First-principles data

1. BaBr3 [P-1]: PBEsol computed minimum direct band gap 2.233 eV
2. SnPb3S4 [R-3m], biaxial ε∥ = +1.2%, (0001) plane: HSE06 computed minimum direct band gap 0.579 eV, strain energy Es 2.009 meV per atom, half-trace of the in-plane stress tensor (compression negative) 1.017 GPa